We ran PET-MAD-S 1.6 (machine-learned potential) on LaPtSb in P3m1 (remark: doubtful) and found that its elastic stiffness c44 is 32.23 GPa, its ν<sub>H</sub> is 0.351, its longitudinal sound velocity v<sub>l</sub> (polycrystalline) is 3.480 km/s, its transverse acoustic velocity v<sub>T</sub> in polycrystalline form is 1.669 km/s and its Debye characteristic temperature from elastic data is 189.8 K. We ran PET-MAD-S 1.6 (machine-learned potential) on monoclinic In<sub>2</sub>Au<sub>3</sub>AgPd<sub>6</sub> in Cm and found that its K<sub>0</sub> is 127 GPa. We ran PBEsol+D4 on cubic ordered Mg<sub>0.75</sub>Hg<sub>0.25</sub>S in P-43m (+3% biaxial strain in the (110) plane, other dimensions held) and found that its elastic strain energy is 16.48 meV/atom and its average in-plane stress (tensile positive) is 3.647 GPa. When rhombohedral Zn<sub>4</sub>AgAu<sub>3</sub> in R-3m is calculated with r²SCAN (remark: without LO-TO splitting), the maximum zone-center phonon frequency (no LO-TO splitting) is 159 cm⁻¹. When trigonal PtSnHf<sub>2</sub>Se<sub>8</sub> in P3m1 is calculated with r²SCAN, the calculated minimum vertical band gap is 1.282 eV. When Mg2Pt4Ag2B in I4/mmm is calculated with PBEsol, the enthalpy of formation is -0.50 eV atom⁻¹. We ran PBEsol on monoclinic Ge<sub>3</sub>Si<sub>6</sub>C in Cm (+3% uniaxial strain along [001], other dimensions held) and found that its calculated energy band gap is 0.00 eV. We ran PBEsol on cubic SnAuSb in F-43m and found that its K<sub>0</sub> is 79 GPa. We ran PET-MAD-S 1.6+D3(BJ) (machine-learned potential) on InAl3Sb2As2 in Cm (+0.8% biaxial strain in the (010) plane) and found that its lowest zone-center optical phonon frequency (negative if imaginary) is 41.84 cm⁻¹. We ran r²SCAN on trigonal Al<sub>6</sub>AsN<sub>5</sub> in P31m and found that its average electron effective mass is 0.29 mₑ. We ran HSE06 on orthorhombic ordered Ca<sub>2</sub>In<sub>0.5</sub>Ga<sub>2.5</sub>Si in Imm2 and found that its enthalpy of formation is -0.42 eV atom⁻¹. When hexagonal RuRhTa in P6<sub>3</sub>/mmc is calculated with PBEsol+DMFT, the largest persistent d-electron local moment in the paramagnet is 0.048 μ_B, the max. d-shell μ<sub>inst</sub> is 1.477 μ_B and the quasiparticle mass enhancement is 1.126. When tetragonal AlGe<sub>2</sub>Sb in I-42d (-0.8% biaxial strain in the (001) plane) is calculated with PBEsol, the volume is 26.0 Å3/atom. When tetragonal Al<sub>4</sub>Ir<sub>5</sub>W in P4/mmm is calculated with PET-OMAD-S (machine-learned potential), the isotropic shear modulus μ (Hill approximation) is 125.2 GPa, the isotropic Young's modulus in the Voigt–Reuss–Hill (VRH) scheme is 321.2 GPa, the elastic stiffness c11 is 455.2 GPa, the elastic stiffness c12 is 129.1 GPa, the elastic stiffness c13 is 196.3 GPa and the elastic stiffness c33 is 292.1 GPa. We ran PET-OMAD-S (machine-learned potential) on Cd4SSe3 in Pmn21 (at 1.5 GPa) and found that its lowest zone-center optical phonon frequency (negative if imaginary) is 28.29 cm⁻¹. When rhombohedral zirconium(IV) nitride in R-3m (-0.8% biaxial strain in the (0001) plane) is calculated with PET-OMAD-S (machine-learned potential), the mean phonon thermal conductivity κ<sub>ph</sub> at a temperature of 300 K is 9.968 W m-1 K-1, the lattice contribution to the thermal conductivity normal to the c axis at room temperature is 11.25 W m-1 K-1, the lattice thermal conductivity κ<sub>L</sub> along c at room temperature is 7.402 W m-1 K-1 and the directionally averaged lattice thermal conductivity at room temperature without isotope scattering is 10.14 W m-1 K-1. We ran rVV10 on rhombohedral ordered Si<sub>0.5</sub>Ge<sub>0.3</sub>Sn<sub>0.2</sub> in R3m (at 4 GPa) and found that its volume is 23.5 Å3/atom. We ran r²SCAN+D3(BJ) on trigonal selenium (-3% biaxial strain in the (10-10) plane, other dimensions held) and found that its elastic strain energy is 12.48 meV/atom and its average in-plane stress (tensile positive) is -2.530 GPa. We ran r²SCAN+D3(BJ)-ATM on cubic Ca<sub>2</sub>Br<sub>3</sub>F in Pn-3m and found that its average electronic part of the relative permittivity is 3.106, its directionally averaged long-wavelength refractive index is 1.762 and its n<sub>e</sub> − n<sub>o</sub> is 0.000. We ran r²SCAN on tetragonal Cu<sub>2</sub>BeSiTe<sub>4</sub> in I-4 and found that its lowest zone-center optical phonon frequency (negative if imaginary) is 64.81 cm⁻¹, its mean phonon thermal conductivity κ<sub>ph</sub> at a temperature of 300 K is 11.25 W m-1 K-1, its lattice contribution to the thermal conductivity normal to the c axis at room temperature is 11.19 W m-1 K-1, its lattice thermal conductivity κ<sub>L</sub> along c at room temperature is 11.39 W m-1 K-1 and its directionally averaged lattice thermal conductivity at room temperature without isotope scattering is 11.64 W m-1 K-1. When orthorhombic ordered In<sub>0.5</sub>Al<sub>0.5</sub>P<sub>0.5</sub>As<sub>0.5</sub> in Pmm2 is calculated with PBEsol, the transverse acoustic velocity v<sub>T</sub> in polycrystalline form is 2.855 km/s and the Debye characteristic temperature from elastic data is 328.5 K. When rhombohedral Cu<sub>2</sub>NiSr in R3m is calculated with HSE06 (remark: doubtful: it includes the strain energy of another functional's geometry), the enthalpy of formation is -0.01 eV atom⁻¹. When trigonal Mo<sub>2</sub>ZrSiC<sub>4</sub> in P3m1 (-0.5% biaxial strain in the (10-10) plane) is calculated with PBEsol, the volume is 12.6 Å3/atom. When CsNa2Au3Bi2 in R-3m is calculated with r²SCAN (remark: doubtful: the gap is so narrow that the bands may be inverted), the average electron effective mass is 0.05 mₑ. We ran HSE06 on Si2CN4 in Aea2 and found that its lowest zone-center optical phonon frequency (negative if imaginary) is 103.7 cm⁻¹. We ran PBEsol on rhombohedral YNa<sub>2</sub>AgCl<sub>6</sub> in R3 (on the lattice of KNa2YCl6) and found that its calculated energy band gap is 3.62 eV. When trigonal SnHf<sub>2</sub>S<sub>6</sub> in P-3m1 (at 1.5 GPa) is calculated with M08-HX, the calculated minimum vertical band gap is 5.007 eV. We ran PBEsol on hexagonal CuNiSr<sub>2</sub>Sb<sub>2</sub> in P-6m2 and found that its volume is 24.9 Å3/atom. When orthorhombic ordered Ta<sub>1.5</sub>Nb<sub>2.5</sub>Pt in Amm2 is calculated with PET-MAD-S 1.6 (machine-learned potential), the K<sub>0</sub> is 157 GPa. When tetragonal FeCuBaYO<sub>5</sub> in P4mm (+2% uniaxial strain along [001]) is calculated with PBEsol (remark: not the ground state), the volume is 12.5 Å3/atom. When CsCl-type LaMg is calculated with r²SCAN+D3(BJ), the DOS within ~0.2 eV of E<sub>F</sub> is 0.994 states/eV per atom, the Fermi velocity averaged over the Fermi surface is 3.702 10⁵ m/s, the orientationally averaged unscreened plasma frequency is 3.731 eV and the direction-averaged resistivity scaling figure of merit (ρ<sub>0λ</sub>) is 15.40 10⁻¹⁶ Ω m². We ran PET-OMAD-S (machine-learned potential) on orthorhombic Ir<sub>2</sub>Zr<sub>2</sub>Ca in Fmmm and found that its volume is 21.9 Å3/atom.